{"compound": "a free-standing (100) film of 6 cation layers cut from non-polar orthorhombic (Pbcn) ZrO2", "system": "indexed on a 5.0 × 5.6 × 5.2 Å cell, with 1 × (O replaced by NH) on each face per 29 Å² cell", "method": "r²SCAN+rVV10", "remark": "not checked against measurements; the Pbcn crystal isn't quite a minimum; it may have no barrier to the lower form; only metastable", "mean bond length of OH bound to 1 cation (at the surface) [Å]": 2.00, "mean Bader charge of OH bound to 1 cation (at the surface) [e]": -0.68}